Computed values

Ca2RhIrGe4 [Amm2] was studied in DFT-r2SCAN, where its DOS at E_F with SOC equals 0.41 per eV per atom.
CoNi2Ga3 [P4/mmm] was studied in DFT-r2SCAN, where its cobalt site moment equals 0.93 μB and its nickel site moment equals 0.12 μB.